DFT results

hexagonal niobium mononitride (space group P$\bar{6}$m2), Sb$_{i}$ diffusion / r2SCAN (remark: not checked against measurements; a lower path may be missing) / E$_m$ in the (001) plane 4.04 eV / E$_m$ (3D), upper bound 4.22 eV / solution energy at the highest saddle point, relative to bulk Sb 17.66 eV / migration barrier for purely interstitial diffusion, without occupying a host lattice site 2.35 eV
diffusion of the interstitial F in bulk CsCl-type IrAl / PBEsol (remark: not checked against measurements) / E$_{mig}$ 0.39 eV
cubic rhodium aluminide (space group Pm$\bar{3}$m), niobium diffusion via vacancies, replacing rhodium, with a rhodium-site vacancy as its partner / PBEsol on r²SCAN geometries (remark: not checked against measurements; an upper bound; activation energies built on it missed their lab check) / E$_m$ (3D) 3.56 eV / maximum saddle-point energy of the dopant-moving jumps, with the lowest dopant–vacancy pair as zero 2.65 eV
diffusion of the Si self-interstitial along the coincidence interface of B20 CoSi(001) with Ti(0001), surface cell ratio 6:15, misorientation 0°, Ti strain ε1 = 3.4%, ε2 = -0.5% / r2SCAN (remark: this method missed its lab check; an idealized interface; metastable, as the host can rebuild around the defect; the host has moments that may be an artifact; not relaxed in its magnetic state; r2SCAN probably overstates its magnetism; the interface was relaxed in a higher electronic state) / migration energy along [010] 3.20 eV
cubic AlOs (space group Pm$\bar{3}$m), gold diffusion via vacancies, replacing osmium, with an osmium-site vacancy as its partner / PBEsol on r²SCAN geometries (remark: not checked against measurements; an upper bound; activation energies built on it missed their lab check) / E$_m$ (3D) 3.24 eV / maximum saddle-point energy of the dopant-moving jumps, with the lowest dopant–vacancy pair as zero 2.28 eV
diffusion of the pair of substitutional Cl and a vacancy on N sites along the (11-22) twin boundary in WC-type TaN / r2SCAN (remark: not checked against measurements) / migration energy along [1$\bar{1}$00] 3.56 eV / migration energy along [11$\bar{2}$$\bar{3}$] 3.25 eV
cubic boron arsenide, migration of the Zr$_{B}$–V$_{B}$ pair, path: the lowest for long-range travel, charge -2 / HSE06 (remark: not checked against measurements) / E$_{mig}$ 2.88 eV
diffusion of the interstitial N along the (112)[1-10] symmetric tilt grain boundary in θ-CuAl2 / r2SCAN (remark: not checked against measurements; some host atoms leave their sites in the lowest form) / migration energy along [1$\bar{1}$0] 1.93 eV / migration energy along [11$\bar{1}$] 1.93 eV / minimum migration barrier over directions, relative to the bulk value 0.16 eV / migration barrier in the easiest direction minus the bulk's, plus the segregation energy 0.09 eV
cubic hafnium monocarbide (space group Fm$\bar{3}$m), silver diffusion via vacancies, replacing carbon, with a carbon-site vacancy as its partner / r2SCAN (remark: not checked against measurements; activation energies built on it missed their lab check) / E$_m$ (3D) 3.92 eV / maximum saddle-point energy of the dopant-moving jumps, with the lowest dopant–vacancy pair as zero 2.20 eV
Ag (space group Fm-3m), Rh migration by the vacancy mechanism, on Ag's site, paired with a vacancy of Ag / RPBE on r²SCAN geometries (remark: not checked against measurements) / E$_m$ (3D) 1.20 eV / maximum saddle-point energy of the dopant-moving jumps, with the lowest dopant–vacancy pair as zero 1.20 eV / binding energy of the solute–vacancy pair (positive values mean binding) -0.01 eV
cubic gold (space group Fm$\bar{3}$m), migration of the In$_{Au}$–V$_{Au}$ pair, path: the lowest for long-range travel / r2SCAN / E$_{mig}$ 0.49 eV
diffusion of the pair of substitutional Sb and a vacancy on Si sites along the Σ5 (310)[001] symmetric tilt grain boundary in fluorite CoSi2 / RPBE (remark: not checked against measurements; a lower path may exist) / migration energy along [001] 2.27 eV / migration energy along [1$\bar{3}$0] 2.38 eV / minimum migration barrier over directions, relative to the bulk value 0.72 eV / migration barrier in the easiest direction minus the bulk's, plus the segregation energy -1.31 eV